Calculated properties

compound; symmetry; system; theory; workfunction [eV]
(101) orthorhombic Co3 La1 Si2 surface; Imma; treated as non-magnetic; r2SCAN; 3.86
(100) monoclinic Nb2 O3 surface; C2/c; -; r2SCAN; 4.10